First-principles data

orthorhombic HgO, O 1s XPS peak, reference: IrO2, in space group 136
functional: DFT-r2SCAN
BE relative to the VBM: 528.52 eV
core-level shift: -1.48 eV
core-level shift excluding final-state screening: -2.03 eV
core-hole screening contribution to the binding energy shift: 0.54 eV

barium copper oxide (BaCu₃O₄) (#65), Ba 3d5/2 XPS peak
functional: DFT-HSE06
BE relative to the VBM: 774.31 eV